r2SCAN+rVV10 gives a Ta atom (in C6H19N3OTa; bonded to 3 N and O, and to 2 O of the surface) of the adsorbed product of the step O-Ta(NMe2)4* + H2O → O-Ta(NMe2)3(OH)* + HNMe2 (earlier: Ta(NMe2)5 binds at O-H and loses NMe2 as HNMe2) on hydroxylated hexagonal La2O3(0001), with 10.0 OH per nm² (coverage 0.83 per nm²) (remark: one of several forms of this termination; the surface is metastable, as it has a lower form; the product may have lower forms) a shortest bond length Ta-N of 2.06 Å, a longest bond length Ta-N of 2.09 Å, a bond length Ta-O of 2.09 Å, a shortest bond length Ta-O (to the surface) of 1.90 Å, a longest bond length Ta-O (to the surface) of 2.11 Å and a height above the adsorbate-free surface's top heavy atom of 1.4 Å.
r2SCAN+rVV10 predicts that a Ta atom (bonded to 5 N) of intact adsorbed Ta(NMe2)5 on fluorinated monoclinic HfO2(-111), with 18.3 F per nm² (coverage 0.76 per nm²) (remark: the surface is metastable, as it has a lower form; a bond of the surface opens) has a shortest bond length Ta-N of 1.94 Å, a longest bond length Ta-N of 2.26 Å and a height above the adsorbate-free surface's top heavy atom of 3.6 Å.